DFT results

When Ag3GeI2F6 in C2/m, no. 12 is calculated with r²SCAN, the avg. Bader vol. (Ag) is 20.3 Å^3, the avg. Bader vol. (Ge) is 5.5 Å^3, the avg. Bader vol. (I) is 34.7 Å^3 and the avg. Bader vol. (F) is 14.7 Å^3.
When TlCr3Se5 in C2/m is calculated with r²SCAN, the unsigned on-site spin magnetic moment (Cr, w/ SOC) is 2.89 μ_B and the net μ_spin (SOC) is 3.00 μB per formula unit.
When Sr2RhGa in R3m, no. 160 is calculated with r²SCAN+rVV10, the 4d-projected electron count per Rh site in the occupied bands is 8.7, the centroid of the occupied Rh 4d PDOS (EF = 0) is -2.31 eV, the 4s-projected electron count per Ga site in the occupied bands is 1.5, the centroid of the occupied Ga 4s PDOS (EF = 0) is -6.61 eV, the 4p-projected electron count per Ga site in the occupied bands is 2.4 and the centroid of the occupied Ga 4p PDOS (EF = 0) is -2.50 eV.
We ran r²SCAN on the 193Ir Mössbauer spectrum of NaBaIrF6 in P312 and found that its Ir isomer shift δ (vs. Ir metal) is -3.14 mm/s.
We ran r²SCAN on SrSb2B4O12 in C2/c, no. 15 and found that its conduction-band density-of-states effective mass is 0.65 m_e, its Nc at 300 K is 1.3e+19 cm⁻³, its energy of the next conduction band above the lowest one is 0.84 eV, its effective mass of a hole (m*h) is 5.0 m_e, its mh* (DOS) is 3.8 m_e and its 300 K effective density of valence-band states NV is 1.8e+20 cm⁻³.
When Mn2Te3Se in Pm, no. 6 is calculated with r²SCAN+rVV10, the avg. Bader vol. (Mn) is 11.8 Å^3, the avg. Bader vol. (Te) is 32.5 Å^3 and the avg. Bader vol. (Se) is 28.1 Å^3.
We ran r²SCAN+U on CsSrNpBr6 in P-31c, no. 163 and found that its magnetic moment is 0.44 μB per atom.
When NaCo3(HAsO4)2(AsO4) in C2/c is calculated with HSE, the theoretical energy gap is 3.94 eV.
When Pd3InSb8 in R-3, no. 148 is calculated with r²SCAN+rVV10, the interband imaginary permittivity ε″ at 0.5 eV is 38, the interband imaginary permittivity ε″ at 0.75 eV is 29, the interband imaginary permittivity ε″ at 1 eV is 40, the interband imaginary permittivity ε″ at 1.25 eV is 39, the interband imaginary permittivity ε″ at 1.5 eV is 36 and the interband imaginary permittivity ε″ at 2 eV is 33.
We ran r²SCAN on Mg4RhIrSn2 in P-6m2, no. 187 and found that its optical dielectric constant (real part, 633 nm) is -1.9 and its imaginary part of the relative permittivity at 633 nm is 16.
When Al(NH3)3Cl3 in P-1 is calculated with r²SCAN+rVV10, the electron effective mass m* is 0.42 m_e.
When BaYAuSe3 in Pnma is calculated with r²SCAN+rVV10, the cell volume per atom is 27.0 Å³ per atom.
When ZnNbF6 in P312 is calculated with r²SCAN, the cell volume per atom is 13.0 Å³ per atom.
We ran r²SCAN+rVV10 on K5CoO2Te in P4/mmm, no. 123 and found that its magnetic moment is 0.00 μB per atom.
When CaAs4 in P41212 is calculated with r²SCAN + SOC, the SOC-induced valence-band spin splitting is 12 meV, the linear-in-k valence-band spin-splitting parameter is 0.10 eV Å and the conduction-band spin splitting Δc is 7 meV.
We ran r²SCAN+U on CaFeP2O7 in P-1, no. 2 and found that its ΔE_hull is 16 meV/atom and its mass density is 3.31 g cm⁻³.
We ran r²SCAN on Y2Cu2O5 in Pna2_1, no. 33 and found that its avg. Bader vol. (Y) is 12.5 Å^3, its avg. Bader vol. (Cu) is 11.5 Å^3 and its avg. Bader vol. (O) is 14.0 Å^3.
We ran r²SCAN+rVV10 on RbNaZrBr6 in P-31c, no. 163 and found that its E_f is -1.73 eV/atom.
We ran HSE on Ba3B6O11F2 in P2_1, no. 4 and found that its theoretical minimum direct band gap is 7.08 eV and its theoretical energy gap including spin-orbit interaction is 7.08 eV.
We ran r²SCAN+rVV10 on NbNi2S3 in P2_1/m, no. 11 and found that its incompressibility is 49 GPa.
When Y4Se3S in Cmmm, no. 65 is calculated with r²SCAN, the reflectance (λ = 450 nm) is 30 %, the reflectance (λ = 550 nm) is 57 %, the reflectance (λ = 633 nm) is 67 % and the reflectance (λ = 650 nm) is 68 %.
We ran r²SCAN+rVV10 on RbLi2Au2Sb2 in R-3m, no. 166 and found that its reflectance (λ = 450 nm) is 30 %, its reflectance (λ = 550 nm) is 39 %, its reflectance (λ = 633 nm) is 45 % and its reflectance (λ = 650 nm) is 46 %.
When La3Fe2Cu2Si4 in Immm, no. 71 is calculated with r²SCAN, the mean atoms-in-molecules (AIM) charge on La is 1.49 e, the mean atoms-in-molecules (AIM) charge on Fe is -0.03 e, the mean atoms-in-molecules (AIM) charge on Cu is -0.57 e and the mean atoms-in-molecules (AIM) charge on Si is -0.82 e.
When SrIrGe2 in Cmcm, no. 63 is calculated with r²SCAN, the 5d-projected electron count per Ir site in the occupied bands is 8.2, the centroid of the occupied Ir 5d PDOS (EF = 0) is -2.85 eV, the 4s-projected electron count per Ge site in the occupied bands is 1.5, the centroid of the occupied Ge 4s PDOS (EF = 0) is -8.86 eV, the 4p-projected electron count per Ge site in the occupied bands is 3.0 and the centroid of the occupied Ge 4p PDOS (EF = 0) is -3.17 eV.
We ran r²SCAN on Th2H2Se3 in Immm, no. 71 and found that its conduction-band density-of-states effective mass is 1.3 m_e, its Nc at 300 K is 3.9e+19 cm⁻³, its energy of the next conduction band above the lowest one is 0.30 eV, its effective mass of a hole (m*h) is 0.35 m_e, its mh* (DOS) is 0.44 m_e and its 300 K effective density of valence-band states NV is 7.2e+18 cm⁻³.
When SrPd2GeP in I4mm, no. 107 is calculated with r²SCAN, the cell volume per atom is 18.7 Å³ per atom.
When Rb4NaNp3Se8 in R-3m, no. 166 is calculated with r²SCAN+rVV10, the dNN(Np–Se) is 2.86 angstrom, the dNN(Na–Se) is 3.01 angstrom and the dNN(Rb–Se) is 3.35 angstrom.
We ran r²SCAN on Hf2PdPt3 in P4mm and found that its density of electronic states at εF is 0.55 per eV per atom.
When C28H32N2Si2 in P-1, no. 2 is calculated with r²SCAN+rVV10, the K/μ is 2.40, the longitudinal elastic wave velocity (vl) is 3.75 km s⁻¹, the vt is 1.94 km s⁻¹, the average elastic wave velocity vm is 2.18 km s⁻¹, the Debye characteristic temperature is 304 K and the theoretical minimum κL is 0.93 W m⁻¹ K⁻¹.
We ran r²SCAN on La2MgPd3Sn4 in P-4m2 and found that its hyperbolic window width is 0.00 eV and its mean imaginary dielectric constant ε₂ due to interband transitions at wavelengths of 800 to 2500 nm is 23.
When BaSrAl2Ge2 in P-3m1, no. 164 is calculated with r²SCAN, the Vzz at the Ge nucleus is 0.27 ×10²¹ V/m², the Ge quadrupolar asymmetry parameter ηQ is 0.00, the absolute value of eQV_zz/h at the germanium nucleus is 1.27 MHz and the Ge NQR frequency ν_NQR (highest line) is 0.211 MHz.
When C18H12N2O2Pt in P2_1/c, no. 14 is calculated with r²SCAN+rVV10, the absolute value of eQV_zz/h at the oxygen nucleus is 7.99 MHz and the O NQR frequency ν_NQR (highest line) is 2.36 MHz.